DFT results

Calculations on a calcium interstitial (Ca_i) in CuAu-type In0.5Ga0.5As (chemically ordered alloy, most stable configuration on the diffusion path) with r²SCAN (remark: a rival form or path lies close; not checked against measurements) yield a charge-state +2 relaxation volume, Fermi level pinned to the valence band edge of 27.8 Å3 and a relaxation volume for q = +2, EF at the CBM of 58.6 Å3.

Calculations on the antimony–tellurium complex (Sb_Si–Te_Si) in diamond cubic silicon [Fd-3m] (lowest formation energy configuration for each q) with r²SCAN (remark: the pair may not be bound) yield a charge-state +2 relaxation volume, Fermi level pinned to the valence band edge of 26.0 Å3, a relaxation volume for q = +2, EF at the CBM of 20.3 Å3, a gradient of formation energy against tensile biaxial strain, (001) plane, charge +2, p-type limit (EF at VBM) of -199 meV/%, a lowest slope of formation energy vs. tensile strain among defect orientations, uniaxial stress along [110], charge +2, Fermi level at the valence band maximum of -109 meV/% and a formation energy change per unit tensile strain under [110] uniaxial stress, highest value over orientations, q = +2, EF at the valence band maximum of -77 meV/%.

Calculations on the beryllium–gallium complex (Be_Si–Ga_Si) in 4H-silicon carbide (lowest formation energy configuration for each q) with HSE (remark: the pair may not be bound; not checked against measurements) yield a charge-state -2 relaxation volume, Fermi level pinned to the valence band edge of 4.2 Å3, a relaxation volume for q = -2, EF at the CBM of 3.4 Å3, a gradient of formation energy against tensile biaxial strain, (001) plane, charge -2, p-type limit (EF at VBM) of -16 meV/%, a lowest slope of formation energy vs. tensile strain among defect orientations, uniaxial stress along [100], charge -2, Fermi level at the valence band maximum of -36 meV/% and a formation energy change per unit tensile strain under [100] uniaxial stress, highest value over orientations, q = -2, EF at the valence band maximum of 37 meV/%.

With r²SCAN, we obtain for Y on La's site next to Y on La's site in hexagonal La2O3 [P-3m1] (in its lowest form at each charge) (remark: not checked against measurements) a charge-state -1 relaxation volume, Fermi level pinned to the valence band edge of -12.3 Å3 and a relaxation volume for q = -1, EF at the CBM of -12.6 Å3.

Calculations on the boron–calcium complex (B_Al–Ca_Al) in w-aluminum nitride (lowest formation energy configuration for each q) with r²SCAN (remark: not checked against measurements) yield a charge-state +1 relaxation volume, Fermi level pinned to the valence band edge of 8.2 Å3, a relaxation volume for q = +1, EF at the CBM of 15.0 Å3, a gradient of formation energy against tensile biaxial strain, (001) plane, charge +1, p-type limit (EF at VBM) of -121 meV/%, a lowest slope of formation energy vs. tensile strain among defect orientations, uniaxial stress along [100], charge +1, Fermi level at the valence band maximum of -85 meV/% and a formation energy change per unit tensile strain under [100] uniaxial stress, highest value over orientations, q = +1, EF at the valence band maximum of 39 meV/%.

With r²SCAN, we obtain for F bound to the Hf vacancy in hafnium diboride [P6/mmm] (F coordinated by 6 B and 2 Hf) (remark: rough, from a coarse k-mesh) an Ω_rel of 1.5 Å3.

With r²SCAN, we obtain for the titanium–vacancy complex (Ti_Ga–Vac_Ga) in monoclinic gallium oxide (lowest formation energy configuration for each q) (remark: the spin is unsure; not checked against measurements) a charge-state +1 relaxation volume, Fermi level pinned to the valence band edge of -0.6 Å3 and a relaxation volume for q = +1, EF at the CBM of 6.7 Å3.

Calculations on interstitial In in BN [F-43m] (in the lowest form on its migration path) with GGA-PBEsol (remark: not checked against measurements) yield a charge-state +1 relaxation volume, Fermi level pinned to the valence band edge of 26.3 Å3 and a relaxation volume for q = +1, EF at the CBM of 26.7 Å3.

With HSE, we obtain for the titanium–vacancy complex (Ti_Al–Vac_Al) in zinc-blende aluminum arsenide (lowest-energy structure on the migration pathway) (remark: not checked against measurements) a charge-state -2 relaxation volume, Fermi level pinned to the valence band edge of -7.2 Å3 and a relaxation volume for q = -2, EF at the CBM of -0.3 Å3.

With r²SCAN, we obtain for an oxygen interstitial (O_i) in Ta5N6 [P6_3/mcm] (most favorable position, O surrounded by 3 Ta and 4 N atoms) (remark: the real crystal is probably full of vacancies, unlike this ideal one; rough, from a coarse k-mesh) an Ω_rel of 8.4 Å3.

With HSE, we obtain for the indium–lithium complex (In_Hf–Li_i) in m-hafnium oxide (lowest formation energy configuration for each q) (remark: not checked against measurements) a charge-state +1 relaxation volume, Fermi level pinned to the valence band edge of 6.2 Å3 and a relaxation volume for q = +1, EF at the CBM of 6.2 Å3.

With r²SCAN, we obtain for diffusion of interstitial chlorine in zirconium disilicide [Cmcm] (stable site: Cl on an Si site with the Si kicked out, topmost saddle for [100] hopping, Cl surrounded by 2 Zr and 8 Si, host Si pushed off-site) (remark: rough, from a coarse k-mesh) an Ω_rel of 25.5 Å3.

With HSE, we obtain for the gallium–gallium complex (Ga_Ge–Ga_Ge) in tetragonal germanium dioxide (lowest formation energy configuration for each q) (remark: not checked against measurements) a charge-state -1 relaxation volume, Fermi level pinned to the valence band edge of 6.7 Å3 and a relaxation volume for q = -1, EF at the CBM of -1.7 Å3.

Calculations on interstitial Be in cubic Sc2O3 [Ia-3] (in the lowest form on its migration path) with HSE (remark: not checked against measurements) yield a charge-state +2 relaxation volume, Fermi level pinned to the valence band edge of 8.4 Å3 and a relaxation volume for q = +2, EF at the CBM of 11.0 Å3.

Calculations on Re on Co's site in Co [Fm-3m] with RPBE (remark: this method missed its lab check) yield an Ω_rel of 4.0 Å3, a dE_f/dε for biaxial strain in the (111) plane, tension positive of -68 meV/% and a formation energy change per unit tensile strain under [100] uniaxial stress of -13 meV/%.

Calculations on C on O's site next to Ga on In's site in bixbyite In2O3 [Ia-3] (in its lowest form at each charge) with DD-r2SCAN (remark: not checked against measurements) yield a charge-state +3 relaxation volume, Fermi level pinned to the valence band edge of 12.8 Å3 and a relaxation volume for q = +3, EF at the CBM of 29.9 Å3.